Crystal  System  Theory  Remark  log10 θ_eq of the intact molecule at 400 °C, neglecting reactions
amorphous SiO₂ with 4.1×10¹⁴ OH/cm²  MoO2Cl2 adsorbed on a full inhibitor layer of (dimethylamino)trimethylsilane (bound by SiMe3(NMe2) + H* → SiC3H9* + C2H7N; 2.8 per nm²), 1.45 nm² periodic slab, gas held at 10 Pa  transition-state theory on HSE06-D3(BJ)//r²SCAN+rVV10  not checked against measurements; one patch of a glass that a learned potential made; the slab has a lower form; with estimated vibrations  -8.9